Within r2SCAN+rVV10, K₃Hg [Cmcm] is found to have an average volume per atom of 51 Å³ per atom. Within HSE06, CaV₃O₈ [C2/m] is found to have an average volume per atom of 13 Å³ per atom. Y₃ScGa₄O₁₂ [Ia3̄] was studied in r2SCAN, where its average volume per atom equals 12 Å³ per atom. Within r2SCAN+U, ScMoO₂ [C2/c] is found to have an average volume per atom of 14 Å³ per atom. Na2GaAlO4 [I-4] was studied in r2SCAN, where its average volume per atom equals 12 Å³ per atom. Within r2SCAN+rVV10, Ag3TaSe4 [I-42m] is found to have an average volume per atom of 26 Å³ per atom. La₃Rh₂O₇ [Cmc2₁] was studied in r2SCAN, where its average volume per atom equals 14 Å³ per atom. Y₇TiGeW₇O₃₂ [P1] was studied in HSE06, where its average volume per atom equals 12 Å³ per atom.